We ran PBEsol on HSE06 geometries on a Ni atom occupying a Zn lattice site in ZnO (zinc oxide) (charge 0, spin 1, about Cs symmetry, nucleus: Ni with 4 O at 1.96 to 1.99 Å, part of the defect and with the most spin) (remark: transition-metal guests' couplings missed their lab check; the orbital term is left out, and may be large) and found that its dipolar hyperfine parameter T for ⁶¹Ni (A_∥ = A_iso + 2T) is 9.01 MHz.